According to rev-vdW-DF2, CO2 adsorption on the Ru/Si-terminated CsCl-type RuSi(110) surface bearing 12.3 O per nm² (0.97 nm² cell) (remark: the surface itself rearranges; the layer has a lower arrangement that the search missed; the search may have missed a lower arrangement of the layer; may include a further rebuilding of the surface) has a length of the O–C bond in the adsorbed state of 1.17 Å.